{"compound": "rutile (TiO2)", "system": "H_i–H_i, charge +1, spin 1/2, about C1 symmetry, nucleus: Ti with 6 O at 1.87 to 2.03 Å, 2.87 Å from the atom with the most spin", "method": "DD-PBE0 on HSE06 geometries", "remark": "hardly checked against measurements for such a metal; this charge is never the stable one; much of the isotropic part may be the PAW potential's error; the orbital term is left out, and may be large", "⁴⁷Ti isotropic hyperfine coupling constant [MHz]": 3.48}
{"compound": "C", "space_group": "Fd-3m", "system": "H_i, net spin 0 μB at charge +1 and 1 μB at charge 0", "method": "DD-r2SCAN", "remark": "from an extrapolated curve; such barriers missed their lab check, and real ones can be far lower", "classical thermal barrier for electron capture from the 1D configuration-coordinate model, starting charge state +1 [eV]": 0.97}
{"compound": "bixbyite In2O3", "space_group": "Ia-3", "system": "vacancy of O next to interstitial H, net spin 1 μB at charge +2 and 0 μB at charge +1, in a metastable form at charge +1", "method": "DD-r2SCAN", "remark": "one charge is never the lowest (negative U); the pair isn't bound at some charges; such values missed their lab check", "vertical optical ionization energy, electron to the conduction band, initial charge state +1 [eV]": 1.21}
{"compound": "vanadium silicide VSi2", "space_group": "P6_222", "system": "isolated 0.74 nm thick (10-10) slab, 11 atomic layers, both faces Si-terminated and cut 0.64 Å above the next Si layer, 300 K, current along [1-210]", "method": "RPBE on rescaled r2SCAN geometries", "remark": "not checked against measurements", "G_ball/W (ΔE_F = -0.2 eV) [G₀/nm]": 3.68, "G_ball/W (ΔE_F = -0.1 eV) [G₀/nm]": 3.25, "G_ball/W (ΔE_F = +0.1 eV) [G₀/nm]": 2.80, "G_ball/W (ΔE_F = +0.2 eV) [G₀/nm]": 3.62}
{"compound": "gas-phase dissociative ionization e⁻ + Al(SiMe3)Cl → Al(SiMe3) + Cl⁺ + 2 e⁻", "method": "CCSD(T)//ωB97X-D3(BJ)", "remark": "not checked against measurements", "thermodynamic threshold (T = 0 K) [eV]": 16.85}
{"compound": "reaction Cu(hfac)2(g) + 3 Al(CH3)3(g) → CuAl(s) + 2 Al(hfac)(CH3)2(g) + 5 CH3(g)", "system": "hfac: hexafluoroacetylacetonate", "method": "ωB97M(2) with measured sublimation enthalpies and rev-vdW-DF2's formation energy of the solid", "remark": "the same calculation in ωB97M-V missed its lab check", "enthalpy change of the reaction at 298 K [eV]": 3.48}
{"compound": "gaseous MnBr(CO)⁻", "system": "quartet, anion of: bromo(carbonyl)manganese", "method": "ωB97X-D3(BJ)", "remark": "the ion may have a lower form", "d(Mn–Br) [Å]": 2.428, "d(Mn–C) [Å]": 1.788, "∠Br–Mn–C [deg]": 180}
{"compound": "As• defect bonded to one each of Al, Ga and In near the Al2O3/In0.5Ga0.5As(001) (As-terminated) interface", "system": "1.1 Å into the In0.5Ga0.5As from interface 1, the upper As-terminated (001) face of In0.5Ga0.5As against Al2O3, total charge 0, reaction: As• + H2 → As-H + H", "method": "RPBE", "remark": "one path at one site in one model; the released atom ends up bonded, not free; not checked against measurements", "barrier for the forward reaction [eV]": 0.70, "energy of the transition state relative to the final state [eV]": 0.87, "total-energy change from initial to final state [eV]": -0.17}